Q: What does HSE06 on r²SCAN geometries give for an O atom (bonded to 2 Ga and 1 Zn at 1.83 to 1.96 Å) in amorphous ternary oxide containing gallium and zinc in a mole ratio of 5 to 1 (no defects, quench #5) (remark: such values missed their lab check; a learned potential made the glass)?
A: The nuclear quadrupole coupling constant C_Q of ¹⁷O is 5.95 MHz.

Task: estimate the LAK on r²SCAN geometries result for an O atom (bonded to 1 In, 1 Ga and 2 Zn; 3.53 Å from the defect) at interstitial H (charge +1; as a hydroxyl; nearest metals Ga at 2.5 Å, In at 2.6 Å, Ga at 2.7 Å, In at 2.9 Å and Ga at 2.9 Å) in a-In–Ga–Zn–O with cation ratio In:Ga:Zn = 2:3:1 (remark: such values missed their lab check; a learned potential made the glass).
Answer: nuclear quadrupole coupling constant C_Q of ¹⁷O 2.06 MHz